Computed values

r2SCAN+rVV10 on rescaled PBEsol geometries run on CoSi2, type A step (close-packed edge, {100}-type riser) between (111) terraces, cubic fluorite, unreconstructed, terrace termination: full Si-Co-Si layer, step height: one layer, vicinal plane: (223), terrace width: 15.2 Å, edge: lowest in PBEsol energy at midpoint μ, least coordinated edge atom: Si (CN 5), Si excess over bulk and terraces: 1 per period (remark: this method missed its lab check) finished: step formation energy per period at chemical potentials midway between the elemental limits = 858 meV, step line energy at the midpoint of the chemical potential range bounded by the pure elements = 228.5 meV/Å, step formation energy per period in the Co-rich limit (μ_Co of pure Co) = 1182 meV, step formation energy per period in the Si-rich limit (μ_Si of pure Si) = 533 meV
PBE0-D3(BJ)//ωB97X-D3(BJ) run on non-resonant production of the fragment ion pair Si⁻ + NH3⁺ by electron impact on gaseous Si(NH3) (remark: not checked against measurements) finished: thermodynamic energy threshold E_thr at 0 K = 9.65 eV
ωB97M-V//r2SCAN+rVV10 run on YF3(010) surface, ligand transfer F* + SiCl2(CH3)2 → Cl* + SiFCl(CH3)2, which hands Cl to a top Y atom (originally bonded to 8 F), surface unit cell of 1.66 nm² (remark: r2SCAN+rVV10 missed its lab check on barriers; a higher saddle may lie on the way; the saddle covers only a later part of the step; the saddle covers only part of the step) finished: backward barrier from the adsorbed product state = 1.10 eV
transition-state theory with Eckart tunneling on PBE0-D3(BJ)//ωB97X-D3(BJ) run on gas-phase addition reaction of MoO2F2 with HCHO giving Mo(HCOO)(OH)F2 (remark: not checked against measurements; needs a change of spin, so may be far slower; may be far slower at low pressure) finished: decadic logarithm of the infinite-pressure rate coefficient in cm³ s⁻¹ molecule⁻¹ for the singlet route at 100 °C = -37.5, decadic logarithm of the infinite-pressure rate coefficient in cm³ s⁻¹ molecule⁻¹ for the singlet route at 200 °C = -33.2, decadic logarithm of the infinite-pressure rate coefficient in cm³ s⁻¹ molecule⁻¹ for the singlet route at 300 °C = -30.2, decadic logarithm of the infinite-pressure rate coefficient in cm³ s⁻¹ molecule⁻¹ for the singlet route at 400 °C = -28.0
r2SCAN molecular dynamics run on clean (100)-oriented tungsten surface, one impact of a neutral 8 eV He atom, θ = 0° from the surface normal, impact parameters b_1 = 1.65 Å and b_2 = 1.80 Å (both top-layer W), T_slab = 0 K, depth = 0 at the topmost host atom, negative above (remark: one trajectory, not a mean) finished: kinetic energy (KE) of the bombarding particle after 22.4 fs = 0.36 eV, kinetic energy (KE) of the bombarding particle after 28.7 fs = 3.98 eV, kinetic energy (KE) of the bombarding particle after 33 fs = 5.78 eV, kinetic energy (KE) of the bombarding particle after 36.7 fs = 6.65 eV, kinetic energy (KE) of the bombarding particle after 43.8 fs = 7.19 eV, kinetic energy (KE) of the bombarding particle after 47.3 fs = 7.25 eV
r2SCAN meta-GGA run on interstitial B at the Si-terminated CoSi2(111)/N-terminated WC-type TaN(0001) coincidence interface, 1 solute per 0.86 nm², 7:12 surface unit cell match, twist angle 10.9°, TaN strain -2.2% and -2.2% (remark: this method missed its lab check; an idealized interface, with no sites tried inside the TaN; a lower structure may exist; the clean interface may be only metastable; the conductor would break within itself first; the fracture surfaces are metastable) finished: Rice-Wang change in work of separation per solute atom, solute on the CoSi2 fracture surface (negative if embrittling) = 1.06 eV, areal change in work of separation caused by the solute (negative if embrittling), solute on the CoSi2 fracture surface = 0.20 J m-2
PW6B95-D3(BJ)//ωB97X-D3(BJ) run on gas-phase reaction Hf(CH3O)3Cp + cyclo[CH2SiH2CH2SiH2] → Hf(CH2SiH2CH2SiH2OCH3)(CH3O)2Cp, second reactant: a molecular model of a carbosilane ring of two Si; surface modeled: a low-k organosilicate (remark: not checked against measurements; the new group bends back onto the metal, which a surface may not allow; the bond is only partly broken in the product) finished: ΔH of reaction at 298 K = -63.5 kJ mol⁻¹
ωB97M-V without VV10//ωB97X-D3(BJ) run on gaseous CHF2, name: difluoromethyl radical (remark: not checked against measurements) finished: isotropic static electronic polarizability = 2.56 Å³
transition-state theory on rev-vdW-DF2//r2SCAN+rVV10 run on OH-covered Cu2O(100) (5.6 bridging OH per nm²), a model for native Cu oxide, tetraisopropoxohafnium adsorbed, 1.43 nm² surface unit cell (remark: not checked against measurements; crowded by its periodic images; includes a rearrangement of the surface) finished: E_a(molecular desorption, 250 °C) in the Arrhenius rate law = 1.27 eV, log10[k_des,mol (s⁻¹)] at 150 °C = 7.5, log10[k_des,mol (s⁻¹)] at 250 °C = 10.4, log10[k_des,mol (s⁻¹)] at 350 °C = 12.3
HSE06 on r2SCAN+rVV10 geometries run on polar orthorhombic (Pca21) ZrO2 with Ge on 6.25% of the cation sites, Zr30Ge2O64 SQS supercell, one configuration, matched to the polar phase's (111) plane at +2% biaxial strain, own lowest-energy orientation (remark: not checked against measurements; the best-oriented polar phase is strongly distorted) finished: calculated band gap (counting any defect levels) = 5.5 eV
r2SCAN+rVV10 run on Mg/Hf co-substituted wurtzite AlN with cation-site fractions of 8.33% Mg and 8.33% Hf, zero stress, one Al40Mg4Hf4N48 special quasirandom structure (SQS) finished: mean Born effective charge of Al, ⊥ c = 2.56 e, mean BEC of Al along c = 2.72 e, mean Born effective charge of Mg, ⊥ c = 1.83 e, mean BEC of Mg along c = 2.05 e, mean Born effective charge of Hf, ⊥ c = 3.51 e, mean BEC of Hf along c = 4.02 e
ωB97M-V/SMD//B3LYP-D4 with no outer waters and a literature proton hydration energy run on aqueous equilibrium [Zr(OH)2(H2O)6]²⁺ + NO3⁻ + H⁺ ⇌ [Zr(NO3)(OH)(H2O)5]²⁺ + 2 H2O, ligand, in any protonation state: nitrate (remark: not checked against measurements, and ωB97M-V/SMD's mean absolute error on binding constants is 8.1 log units) finished: base-10 logarithm of the equilibrium constant at 25 °C = 1.6, standard molar Gibbs energy of reaction at 25 °C = -9.1 kJ mol⁻¹
harmonic transition-state theory on RPBE//rev-vdW-DF2 run on the reaction Cl2* → 2 Cl* on Si-terminated NbSi2(10-12) (remark: no saddle, as the path falls straight to the products; a reactant or product has no intact minimum) finished: log10 k_b (s⁻¹ per site, unit coverages) at 300 °C = -17.1
r2SCAN+rVV10 run on NH2/H-terminated GaN(10-10), with one NH2 per surface Ga and one H per surface N, reaction N-H* + SiMe3(NMe2) → N-SiMe3* + HNMe2 (first ligand exchange), surface cell area 0.99 nm² finished: q_Bader of the reacting H atom at the TS = 0.48 e, q_Bader of the reacting Si atom at the TS = 2.95 e
r2SCAN + T-matrix and Boltzmann transport run on 2H-AlN, O replacing N, defect charge -1, O in a relaxed off-site position, scattering by free carriers excluded, 1e20 defects per cm³ (remark: this method missed its lab check on dopants that give free carriers; the defect's scattering is probably a little low) finished: average inverse relaxation time for phonon-defect scattering at 2 THz = 19 ns⁻¹, average inverse relaxation time for phonon-defect scattering at 3 THz = 120 ns⁻¹, average inverse relaxation time for phonon-defect scattering at 4 THz = 33 ns⁻¹, average inverse relaxation time for phonon-defect scattering at 6 THz = 120 ns⁻¹, average inverse relaxation time for phonon-defect scattering at 8 THz = 110 ns⁻¹, average inverse relaxation time for phonon-defect scattering at 12 THz = 110 ns⁻¹
HSE06 on r2SCAN geometries run on low-density amorphous structure of InGaZnO4 at 5.24 grams per cubic centimetre, O atom (neighbours In at 2.13 Å (which has 5 O), In at 2.16 Å (5 O), In at 2.17 Å (4 O), In at 2.23 Å (6 O); 3.47 Å from the defect) at an O vacancy (charge +1; the missing O was bonded to 1 In and 2 Zn; nearest metals Zn at 2.0 Å, In at 2.2 Å, Zn at 2.9 Å, Ga at 3.1 Å and Ga at 3.3 Å) (remark: a learned potential made the glass; it may ionize in a larger cell; this form is never the stable one in HSE06) finished: s-projected atomic spin population (PAW sphere) = 0.012 electrons, atomic p spin population (PAW sphere) = 0.022 electrons
RPBE//r2SCAN+rVV10 run on otherwise H-terminated Si(001)-(2×1) with rebonded SB steps, reaction Si4H10(g) → Si2H5* + Si2H5* (dissociative adsorption) at two neighbouring rebonded atoms at a step's foot (bare Si and bare Si), surface cell area 4.73 nm² (remark: not checked against measurements) finished: adsorption energy prior to reaction, negative for binding = 0.20 eV, reaction energy ΔE, separated reactants → product = -1.61 eV
ωB97M-V//ωB97X-D3(BJ) run on Fe(CO)3 + H⁺ + 2e⁻ channel in the electron ionization of gas-phase FeH(CO)3 (remark: not checked against measurements) finished: thermodynamic energy threshold E_thr at 0 K = 16.11 eV
TASK on r2SCAN geometries run on hexagonal GaN (P63mc) with S substituting for 2.78% of the N atoms (1.2×10²¹ cm⁻³), periodic dopants in the neutral charge state, lattice vectors of the r2SCAN-relaxed undoped host, spin-orbit effects omitted (remark: the same calculation in HSE06 missed its lab check) finished: calculated doping-induced change in the separation of the host-like conduction and valence band edges = 0.000 eV
HSE06 on r2SCAN+rVV10 geometries run on tetragonal (P42/nmc) phase of Hf0.5Zr0.5O2 with cation-site Nb on 12.5% of cation sites and anion-site N on 6.25% of anion sites, zero stress, one Hf14Zr14Nb4O60N4 special quasirandom structure (SQS) (remark: not checked against measurements) finished: calculated band gap (counting any defect levels) = 4.4 eV
r2SCAN+rVV10 run on NMe3 adsorbed on bare Rh(111), coverage 1.01 per nm², intact finished: shortest bond from adsorbate N to surface Rh = 2.20 Å, largest change in C–N bond distance upon adsorption = 0.029 Å
PBE0-D3(BJ)//ωB97X-D3(BJ) run on the gas-phase reaction Mo(MeCp)(CO)2(NO) + Si(OH)(NH2)3 → Mo(OSi(NH2)3)(CO)2(NO) + MeCpH, second reactant: a molecular model of a silanol on nitride; surface modeled: silicon nitride; MeCpH: 1-methylcyclopentadiene (remark: not checked against measurements; the saddle lies below the separated products; another of the model's groups binds in the highest saddle, which may lie too low; part of the path wasn't followed, so the barrier may be higher) finished: activation enthalpy ΔH‡ at 298 K for the singlet pathway from isolated reactants = 52.6 kJ mol⁻¹
HSE06 hybrid DFT run on interstitial O2 molecule in amorphous In-Ga-Zn oxide (In:Ga:Zn = 2:1:3), at a site beside a void where it rests at charge 0 as a triplet O2 molecule, with O bonded to Zn at 2.29 Å, and O bonded to In at 2.55 Å, Fermi level at the conduction band minimum, against O2 gas (remark: a learned potential made the glass; not checked against measurements, and a related check on crystals missed; without dispersion; one site in one model) finished: ΔE_f (charge 0) = 2.58 eV, ΔE_f (charge -1) = 1.46 eV
HSE06 hybrid DFT run on wurtzite ZnO in P63mc, As on Zn's site, charge +2, spin 1/2, about C3v symmetry, nucleus: Zn with 4 O at 1.96 to 1.99 Å, 5.63 Å from the atom with the most spin, mean of 3 alike (remark: this charge is never the stable one; the isotropic part lacks core polarization) finished: a_iso(⁶⁷Zn) = 0.74 MHz, Zn-67 anisotropic HFCC A_dip (A∥ = A_iso + 2A_dip) = 0.06 MHz